DFT results

According to r2SCAN, Pr3NiGa10 (Pmmm) has an a-axis resistivity at room temperature of 25 μΩ-cm, a resistivity ρb at room temperature of 31 μΩ-cm and a ρc(300 K) of 95 μΩ-cm. According to r²SCAN+U and HSE06, Ba4Mn3HfO12 (R-3m, #166) has a static relative permittivity of 21.5. At the r²SCAN+rVV10 and r²SCAN level, ordered GaSb0.25As0.75 (P-43m, #215) (remark: signs depend on the cell's orientation) shows a piezoelectric constant d14 of 4.4 pC/N. At the HSE06 level, Al5Sb3Se3 (Pmm2, #25) shows an ion-clamped dielectric constant of 7.28, a RI of 2.70, a birefringence magnitude of 0.085, a reflectivity below the band gap of 0.211 and an optical polarizability of 49.7 Å³ per formula unit. At the r²SCAN + spin-orbit coupling level, holes in Ca3InAs2N (Immm) (remark: The undoped crystal's own electrons and holes change the coefficient by 10 μV/K or more up to 10¹⁹ per cm³ at 300 K, up to 10²⁰ at 600 K and up to 10²⁰ at 900 K, and the second set's often at heavier doping and lower temperature too. Those values, of which some even have their sign reversed, hang on the gap, and on giving electrons and holes the same relaxation time. r2SCAN usually makes a gap too narrow. HSE06 gives these bands a gap of 0.02 eV) shows a thermoelectric power (TEP) at room temperature with doping of 1e+18 per cubic centimetre of -65 μV/K, a thermoelectric power (TEP) at room temperature with doping of 1e+19 per cubic centimetre of 74 μV/K, a thermoelectric power (TEP) at room temperature with doping of 1e+20 per cubic centimetre of 99 μV/K and a thermoelectric power (TEP) at room temperature with doping of 1e+21 per cubic centimetre of 44 μV/K. At the r2SCAN level, BaLa2O4 (Fd-3m, #227) shows an ion-clamped dielectric constant of 3.71, an ionic dielectric constant ε_ion of 14.6, a RI of 1.93, a birefringence magnitude of 0.000, a reflectivity below the band gap of 0.100 and an optical polarizability of 16.4 Å³ per formula unit. According to r²SCAN+U, CoIrAsO6 (P-31c, #163) (at 300 K) has a phonon frequency at which cumulative κ_lat reaches 50% of the total of 68 cm^-1 and a phonon frequency at which cumulative κ_lat reaches 90% of the total of 159 cm^-1. According to r²SCAN+U, α-Mn2GeO4 has an rms vibrational amplitude of manganese along a single axis at T = 298 K of 0.086 Å, an rms vibrational amplitude of germanium along a single axis at T = 298 K of 0.071 Å and an rms vibrational amplitude of oxygen along a single axis at T = 298 K of 0.087 Å. According to r²SCAN+U, Ga2CrMoO6 (C2/c) has a formation energy per atom of -2.16 eV atom⁻¹. According to r2SCAN, ZnGa2Se2S2 (P1) (remark: signs depend on the cell's orientation) has a piezoelectric constant d21 of -0.3 pC/N, a piezoelectric constant d22 of 0.2 pC/N, a piezoelectric constant d23 of 0.0 pC/N, a piezoelectric constant d24 of -0.5 pC/N, a piezoelectric constant d25 of -1.9 pC/N and a piezoelectric constant d26 of 0.4 pC/N. According to r2SCAN, BaCr2As2 (I4/mmm, #139) has a vibrational Helmholtz energy A_vib at 50 K of 27 meV atom⁻¹, a vibrational Helmholtz energy A_vib at 100 K of 22 meV atom⁻¹, a vibrational Helmholtz energy A_vib at 200 K of 0.0 meV atom⁻¹, a vibrational Helmholtz energy A_vib at 298 K of -33 meV atom⁻¹, a vibrational Helmholtz energy A_vib at 600 K of -178 meV atom⁻¹ and a vibrational Helmholtz energy A_vib at 1000 K of -430 meV atom⁻¹. According to r2SCAN, MgTiIrAl (F-43m) has a Kurtz–Perry effective second-harmonic generation coefficient dKP of 40.4 pm/V, a maximum SHG coefficient d for parallel pump and harmonic polarizations of 55.1 pm/V, a RI of 4.354 and a Miller's rule coefficient Δ of 0.007 pm/V. According to r²SCAN + spin-orbit coupling, electron transport in NbV3O10 (P-4m2, #115) has a thermoelectric power (TEP) at 600 K with doping of 1e+18 per cubic centimetre of -712 μV/K, a thermoelectric power (TEP) at 600 K with doping of 1e+19 per cubic centimetre of -514 μV/K, a thermoelectric power (TEP) at 600 K with doping of 1e+20 per cubic centimetre of -315 μV/K and a thermoelectric power (TEP) at 600 K with doping of 1e+21 per cubic centimetre of -123 μV/K. At the r²SCAN+rVV10 level, Tb(OH)2Cl (P21/m) (remark: 4f levels left out) shows a convex hull distance ΔE_hull of 0.0 meV atom⁻¹ and a density ρ of 5.48 g/cm³. According to HSE06 + spin-orbit coupling, hole transport in K3YF6 (P21/c, #14) (remark: The holes are so heavy that they may hop rather than move in bands, which the calculation assumes) has a thermoelectric power (TEP) at 600 K with doping of 1e+18 per cubic centimetre of 865 μV/K, a thermoelectric power (TEP) at 600 K with doping of 1e+19 per cubic centimetre of 666 μV/K, a thermoelectric power (TEP) at 600 K with doping of 1e+20 per cubic centimetre of 468 μV/K and a thermoelectric power (TEP) at 600 K with doping of 1e+21 per cubic centimetre of 270 μV/K. At the r2SCAN level, La3LuBeS7 (P63) shows a mean force-constant self-term for La of 107 N/m, a mean force-constant self-term for Lu of 186 N/m, a mean force-constant self-term for Be of 106 N/m and a mean force-constant self-term for S of 105 N/m.